DFT results

* Sc4RhPd2Ga in R-3m, Cu substituting for Pd, 1 in 8: LDA (remark: doubtful: it includes the strain energy of another functional's geometry) ΔE_sub 1.20 eV
* tetragonal Ca4MgAg intermetallic in P4/mmm, Au_Ag defect, 1 out of 4: PET-OMat-S (machine-learned potential) ΔE_sub -1.04 eV
* skutterudite rhodium triphosphide, Ru_Rh defect, 1 out of 8: GGA-PBEsol ΔE_sub 0.35 eV
* trigonal lanthanum aluminum oxide (La9Al3O2) in P-3m1, F_O defect, 1 out of 4: r²SCAN ΔE_sub 0.82 eV
* Sr2Pt3AgSb4 in C222, K substituting for Sr, 1 in 6: GGA-PBEsol ΔE_sub 1.65 eV
* cubic Pt7Ni intermetallic in Fm-3m, Co_Ni defect, 1 out of 4: HSE (remark: doubtful: the cells may be in different spin or electronic states, so their differences needn't come from the stated change) ΔE_sub -2.50 eV
* cubic Cu3AsS4 in P-43m, Au_As defect, 1 out of 4: r2SCAN+SOC ΔE_sub 0.73 eV
* rhombohedral Mg2FeCo3 intermetallic in R-3m, Ni_Co defect, 1 out of 12: MACE-MPA-0 (machine-learned potential) ΔE_sub -0.19 eV
* 3R-copper indium oxide, Ca_In defect, 1 out of 7: r2SCAN+rVV10 ΔE_sub -2.43 eV
* Nb2MoZn in P4/mmm, Hf substituting for Nb, 1 in 16: r2SCAN+SOC (remark: doubtful: it includes the strain energy of another functional's geometry) ΔE_sub -0.32 eV
* orthorhombic B3Si in Imma, Cr_B defect (site 2 of 4), 1 out of 24: HSE (remark: doubtful: it includes the strain energy of another functional's geometry) ΔE_sub 4.07 eV
* hexagonal trinickel silicide (Ni3Si) in P63/mmc, Fe_Ni defect, 1 out of 18: PET-OMat-S (machine-learned potential) ΔE_sub 0.50 eV